Calculations on the clean MgO(100) surface with an adsorbed Ni_6 cluster (putative global minimum, unreacted with the surface) with rev-vdW-DF2 (remark: the same calculation in r2SCAN+rVV10 missed its lab check) yield an energy released per atom when isolated adatoms aggregate into the cluster (positive if exothermic) of 1.35 eV, an energy cost of splitting off one atom as an isolated adatom of 1.61 eV, a formation energy per metal atom (reference: bulk metal) of 1.72 eV, a splitting energy into 4-atom + 2-atom adsorbed clusters of 2.76 eV and a splitting energy into 3-atom + 3-atom adsorbed clusters of 2.47 eV. Calculations on Ba-doped polar orthorhombic ZrO$_2$ (Pca2₁) with Ba on 3.12% of cation sites and charge-compensating vacancies on 1.56% of O sites (epitaxially strained to the (111) plane of the polar phase at -1% biaxial strain, in its own lowest-energy orientation, single Zr$_{31}$BaO$_{63}$ SQS) with r2SCAN+rVV10 (remark: not checked against measurements) yield an energy referenced to the polar Pca21 film of 0.0 meV per formula unit. Calculations on the gas-phase reaction ZrI4 + H2O → ZrI3(OH) + HI with PBE0-D3(BJ) (remark: not checked against measurements; the barrier from the reactants' complex may be much higher) yield a H$_{TS}$ − ΣH(separated reactants) at 298 K, one step of 20.6 kJ/mol and a ΔS‡ (298 K, 1 bar), one step, relative to separated reactants of -127 J/(mol K). Calculations on the etch step *MoO + *O → MoO2(g) (the Mo is an adatom, and takes O from the terrace) on Mo(110) with a terrace O coverage of 3.6 nm⁻² (1.12 nm² surface cell) with r2SCAN+rVV10 (remark: not checked against measurements) yield a reaction energy excluding product desorption of -0.16 eV. Calculations on cubic (B1) AlN with 18.8% Zn on the cation sublattice and 6.25% compensating vacancies on the N sublattice (stress-free, Al$_{39}$Zn$_9$N$_{45}$ SQS supercell, one configuration) with r2SCAN+rVV10 yield a Bader charge of Al (average) of 2.53 e, a Bader charge of Zn (average) of 1.14 e and a Bader charge of N (average) of -2.42 e. With rev-vdW-DF2 with spin-orbit coupling, we obtain for a bilayer of α-In2Se3-type In2S3 (fourfold side up) on α-In2Se3-type In2S3 (fourfold side down) in AbBcA BaCcB stacking (sites lettered from the bottom, anions in capitals) (remark: not checked against measurements; a layer's own planes slip at some shifts, so it may keep its form only by symmetry) a ⟨φ⟩_top − ⟨φ⟩_bottom (layer averages of the electrostatic potential at the atoms) of 10.8 mV. With transition-state theory on ωB97M-V//PBE0-D3(BJ), we obtain for the gas-phase reaction SiMe3(NEt2) → SiMe3(NHEt) + C2H4 (remark: not checked against measurements) a log10 k$_{uni}$ (s⁻¹) in the high-pressure limit at 200 °C of -17.7, a log10 k$_{uni}$ (s⁻¹) in the high-pressure limit at 300 °C of -12.3 and a log10 k$_{uni}$ (s⁻¹) in the high-pressure limit at 400 °C of -8.5. Calculations on an O atom (bonded to 1 Ga and 2 Zn; 3.55 Å from the defect) at interstitial H (charge -1; as a hydroxyl; nearest metals Ga at 2.3 Å, Zn at 2.5 Å, Zn at 2.8 Å, Zn at 2.9 Å and Zn at 3.0 Å) in a-GaZnO (Ga:Zn = 1:1) with HSE06 on r2SCAN geometries (remark: such values missed their lab check; a learned potential made the glass; metals trap two of the electrons, and in HSE06 such forms are almost never as stable as charge +1; includes a lasting rearrangement of the glass) yield a ¹⁷O quadrupole coupling C_Q (eQV_zz/h) of 4.35 MHz. With r2SCAN, we obtain for interstitial Si in zinc-blende AlAs (remark: the spin is unsure; a lower state may be missing; the guest may have taken a host atom's site) a no. of unpaired electrons for defect charge +4 of 0.0. With DD-PBE0 on HSE06 geometries, we obtain for a vacancy of Ge in rutile GeO2 (P42/mnm) (charge -1, spin 1/2, about Cs symmetry, nucleus: Ge with 6 O at 1.73 to 2.03 Å, 2.86 Å from the atom with the most spin) (remark: the state is in doubt; the isotropic part lacks core polarization) an isotropic ⁷³Ge hyperfine constant of 3.49 MHz and an anisotropic ⁷³Ge hyperfine coupling constant b (A∥ = a + 2b) of 0.13 MHz. With binary-encounter-Bethe (BEB) theory on Hartree-Fock orbitals with an ωB97M-V threshold, we obtain for gaseous SO(OH)2 (name: sulfurous acid) (remark: not checked against measurements) an electron-impact total ionization cross section (TICS) at 100 eV of 7.16 Å², an electron-impact total ionization cross section (TICS) at 200 eV of 6.20 Å², an electron-impact total ionization cross section (TICS) at 500 eV of 3.89 Å² and an electron-impact total ionization cross section (TICS) at 1000 eV of 2.42 Å². With r2SCAN on r2SCAN+rVV10 geometries, we obtain for a Cl atom (bonded to Cl, and to Zn of the surface) of intact adsorbed Cl2 on clean amorphous InGaZnO$_4$ surface (adsorbed at an areal density of 0.86/nm²) (remark: one small patch, and a learned potential made the glass; partly dissociated, with a bond stretched by over 18%; at best metastable, as a reacted form is lower) an initial-state Bader charge of Cl (no core hole) of -0.39 e, an atoms-in-molecules (AIM) charge on Cl with the core vacancy present and its charge counted of 0.12 e and a Bader electron gain ΔN of the adsorbate in response to core ionization (overestimates the transferred charge) of 0.41. With ωB97X-D3(BJ), we obtain for gaseous MoHCl⁻ (sextet, anion of: chlorohydridomolybdenum) a zero point energy (ZPE) of 0.138 eV. With ωB97M-V without VV10//ωB97X-D3(BJ), we obtain for gaseous nBu (name: butyl radical) a dipole moment of 0.32 D. Calculations on the loss of one F atom from adsorbed Al(CH$_3$)$_2$F to the Rh(111) surface, leaving Al(CH$_3$)$_2$* and F* with rev-vdW-DF2 (remark: this method puts whole depositions too far uphill) yield a ΔE of reaction with adsorbates at infinite separation of 1.38 eV. With HSE06, we obtain for a Ce substitutional on Ti in rutile (TiO$_2$) (remark: less sure for a partly filled d or f shell; a charge may not be stable; the host's gap is unsure; not checked against measurements) a (2+/0) transition level above the valence band of 0.29 eV and a (2+/0) transition level below the conduction band of 3.12 eV. With PBEsol at r2SCAN's lattice, we obtain for a pair made of interstitial H and a Hf vacancy defect in monoclinic HfO$_2$ (No. 14) (charge -3, C1 symmetry, local vibrational mode: the highest of 2, mainly a stretch of O-H) (remark: rough, as the stretch pulls hard on its neighbours) a harmonic wavenumber of 2939 1/cm. With r2SCAN ΔSCF on r2SCAN+rVV10 geometries, we obtain for an O atom (in C7H5CoO2; bonded to C, and to Si of the surface) of reacted CoCp(CO)2 (inserted into a surface Si-Si bond) on Si(100)-(2×1), with one F on each dimer atom (coverage 0.85 per nm²) (remark: its lab check passed, but had no case like this; other products may be lower) an O 1s BE (vs. E$_{vac}$ of the adsorbate-free surface, one-point calibration to experiment) of 538.09 eV. With CCSD(T)//ωB97X-D3(BJ), we obtain for the gas-phase ion-pair formation e⁻ + SiMe3(nPr) → SiMe2(nPr)⁺ + CH3⁻ + e⁻ (remark: not checked against measurements) a thermochemical threshold at 0 K of 9.97 eV. With HSE06-D3(BJ)//r2SCAN+rVV10, we obtain for the reaction SnCl4(g) + H* → SnCl3* + HCl(g) (exchange with a surface group; the two bonds swap partners) at a surface Ge atom on hydrogen-terminated Ge(111) surface (1.25 nm² surface cell) (remark: not checked against measurements; a lower path may exist) a forward reaction barrier from the adsorbed state of 1.53 eV, an E$_{TS}$ relative to separated reactants of 1.02 eV, a backward barrier from the adsorbed products of 2.08 eV and a max(E$_j$ − E$_i$) over all states i and later states j of the reaction path, including the desorbed state of 1.53 eV. Calculations on Bi$_5$Cu$_4$S$_{10}$ (No. 12) (r²SCAN geometry, b < c < a setting) with LAK + Boltzmann transport with a constant mean free path (remark: not checked against measurements) yield a transverse orbital magnetoresistance Δρ/ρ at Bλ = 100 T nm (averaged over three axes) of 3.6 %, a transverse orbital magnetoresistance Δρ/ρ at Bλ = 1000 T nm (averaged over three axes) of 87 %, a three-axis-averaged longitudinal orbital magnetoresistance at Bλ = 100 T·nm of 1.9 % and a three-axis-averaged longitudinal orbital magnetoresistance at Bλ = 1000 T·nm of 30 %. With ωB97M-V with measured sublimation enthalpies, we obtain for the reaction Ru(EtCp)2(g) + 5 CH3CH2OH(g) → Ru(s) + 5 CH3CHO(g) + 7 C2H4(g) (remark: this method missed its lab check) a reaction enthalpy at 298 K of 6.16 eV. Calculations on the oxygen vacancy near the interface of nitridation-treated SiO$_2$ on the polar surfaces of 4H-SiC (0.6 Å into the amorphous SiO2 from interface 2, the C face, (000-1), of 4H-SiC against nitrided SiO2, at a site bonded to 1 C + 1 Si) with HSE06 (remark: one site in one model; shallow levels aren't counted) yield an equilibrium defect charge for any Fermi-level position in the band gap of 4H-SiC of 0.00 e. Calculations on BN (No. 216) (shear plane (111), shear direction [1-10], remaining stresses zero) with RPBE (remark: the same calculation in r2SCAN missed its lab check; the crystal gives way abruptly) yield an ideal shear strength (ISS) taken as the first peak in true stress of 70.2 GPa.